Computed values

- AlZnON in Pmc21, orthorhombic: r2SCAN meta-GGA density 4.61 g/cm³, energy above competing phases -10 meV/atom, cohesive energy 4.87 eV/atom
- PbCs2Cl6 in Fm-3m, cubic: AFQMC on cohesion (against r2SCAN+rVV10) correction by AFQMC to the cohesive energy -0.01 eV per atom
- Sn3Pr5 in P63/mcm, hexagonal, (0001) slab, terminated at a different atomic plane: r2SCAN meta-GGA surface energy 0.86 J/m2
- MnRb2Se3 in Cmcm, orthorhombic: r2SCAN meta-GGA density 4.09 g/cm³, energy above competing phases 76 meV/atom, cohesive energy 3.10 eV/atom, states at Fermi level 0.10 per eV per atom